Computed values

With r²SCAN+rVV10, we obtain for a (010)-oriented surface of Y2BiSbO8 (Cmmm) (film 3.6 angstroms in thickness) an ionization potential of 6.24 eV.

With DFT (r2SCAN), we obtain for a (11-20)-oriented surface of ordered AlP0.4Sb0.6 (R3m) (film 4.2 angstroms in thickness) an ionization potential of 5.73 eV.